Computed values

optB88-vdW//rev-vdW-DF2 gives *CH$_3$Cl → *CH$_3$ + *Cl on the Ni/Si-terminated NiSi(111) facet (remark: not checked against measurements) an energy change of the surface reaction, each species adsorbed on its own of -2.51 eV. rev-vdW-DF2//r²SCAN+rVV10 gives the reaction PHC(CH3)3* → PH2* + CH2C(CH3)2(g) (β-hydride elimination; the group's β H atom goes to the P atom that bore the alkyl) at the two atoms of one dimer (Ge-PHC(CH3)3 and Ge-H) on otherwise hydrogen-covered silicon (001)-(2×1) surface with a germanium top layer (2.36 nm² surface cell) (remark: not checked against measurements) an overall reaction energy, products separated of 1.05 eV, a pre-desorption reaction energy (to adsorbed products) of 0.85 eV and a desorption energy E$_{des}$ (gaseous product) of 0.20 eV. optB88-vdW//rev-vdW-DF2 predicts that the reaction Ti(CH3)(Cp)* → Ti(Cp)* + CH3* on Si-terminated TiSi(210) (axes b < c < a) (remark: this method puts whole depositions too far uphill) has an energy change of the surface reaction, each species adsorbed on its own of 0.70 eV. rev-vdW-DF2//r²SCAN+rVV10 predicts that the etch step *Zn + *OH + HBr(g) → *Zn-Br + H2O(g) (HBr turning OH into H2O, with its Br going to Zn; once the site has reacted with 1 HBr) on adsorbate-free amorphous InGaZnO$_4$ (1.16 nm² surface cell) (remark: not checked against measurements; one patch of a glass that a learned potential made) has a reaction energy from the separated reactants to the separated products of 0.42 eV. r²SCAN on r²SCAN+rVV10 geometries gives the reaction Si-O + HF → Si-F + H-O of one molecule with one Si-O bond in amorphous MgSiO3 (at one 1.62 Å bond picked as typical, with the attacked Si bonded to 4 O, and the leaving O to 1 Si and 2 Mg at angles of 98° and 130° to the bond) (remark: the same calculation in r2SCAN+rVV10 missed its lab check on reaction energies; a learned potential made the glass; other bonds change too; the search is unsure in glasses with a metal) an energy of reaction from the separated gas molecule and glass, negative when energetically favored of -0.03 eV. optB88-vdW//rev-vdW-DF2 predicts that the reaction Ni(acac)2* + H* → Ni(acac)* + Hacac* on Si-terminated NiSi2(111) (Hacac: acetylacetone (enol), acac: acetylacetonate) (remark: this method puts whole depositions too far uphill) has an energy change of the surface reaction, each species adsorbed on its own of -1.36 eV. optB88-vdW//rev-vdW-DF2 predicts that the reaction HCN* → CH* + N* on Mo/N-terminated β-Mo2N(001) (remark: not checked against measurements) has an energy change of the surface reaction, each species adsorbed on its own of -0.92 eV. RPBE//r²SCAN+rVV10 predicts that the etch step *AlCl + *Cl → AlCl2(g) (the Al is an adatom, and takes Cl from the terrace) on Al(111) with 3.6 Cl per nm² on its terrace (1.10 nm² cell) (remark: not checked against measurements; another form of the site takes a further ligand with no barrier; other bonds change too) has an energy change of the surface reaction up to the adsorbed products, without desorption of -0.57 eV. r²SCAN+rVV10//rev-vdW-DF2 predicts that the reaction CH3NC* → CH2NC* + H* on Mo(110) (remark: not checked against measurements) has an energy change of the surface reaction, each species adsorbed on its own of -0.03 eV. rev-vdW-DF2//r²SCAN+rVV10 gives the reaction Ta(NtBu)(NMe2)3 → Ta(NtBu)(NMe2)2* + NMe2* (Ta(NtBu)(NMe2)3 = (tert-butylimido)tris(dimethylamido)tantalum) at a full inhibitor layer of aniline (bound by aniline → C6H6N* + ½ H2; 2.0 per nm²), less one molecule per cell, on bare W(110) (1.48 nm² cell) (remark: not checked against measurements) a reaction energy from the separated reactants to the adsorbed products of -1.88 eV. optB88-vdW//r²SCAN+rVV10 predicts that the reaction OH* + BuPO3H2 → O2P(OH)Bu* + H2O (BuPO3H2 = butylphosphonic acid) on SiOCH, modeled as methylated amorphous SiO$_2$ with 2.8 Si-CH$_3$ and 1.4 OH per nm² (1.45 nm² supercell) (remark: not checked against measurements; one patch of a glass that a learned potential made; the slab may have a lower form) has a reaction energy from the separated reactants to the adsorbed products of -0.97 eV, a reaction energy from the separated reactants to the separated products of -0.45 eV, a reaction energy between isolated reactants and isolated products, surface annealed of -0.55 eV and a desorption energy E$_{des}$ of the gas-phase product of 0.53 eV. RPBE//rev-vdW-DF2 gives the reaction CCHCHCCHC(C)O* → CCHCHCCHCC* + O* on Rh(211) (remark: not checked against measurements) an energy change of the surface reaction, each species adsorbed on its own of -0.17 eV. RPBE//rev-vdW-DF2 predicts that the dissociation of adsorbed CH$_3$C(CH$_3$)OH into adsorbed CH$_3$C(CH$_2$)OH and H on Ni(111) (remark: not checked against measurements) has an energy change of the surface reaction, each species adsorbed on its own of -0.24 eV. r²SCAN+rVV10//rev-vdW-DF2 gives the reaction Mo(N(CH3)2)* + H* → Mo* + HN(CH3)2* on Si-terminated Mo3Si(110) (remark: this method puts whole depositions too far uphill) an energy change of the surface reaction, each species adsorbed on its own of 0.25 eV. RPBE//rev-vdW-DF2 gives the dissociation of adsorbed (CH$_3$)$_3$CNH$_2$ into adsorbed CH$_3$C(CH$_2$)(CH$_3$)NH$_2$ and H on Cu(111) (remark: not checked against measurements) an energy change of the surface reaction, each species adsorbed on its own of 1.10 eV. optB88-vdW//rev-vdW-DF2 predicts that the NH$_2$NH* fragmentation step giving NH$_2$* + NH* on a HfN(100) slab with an Hf/N mixed termination (remark: not checked against measurements; the program warned about an electronic state) has an energy change of the surface reaction, each species adsorbed on its own of -1.54 eV.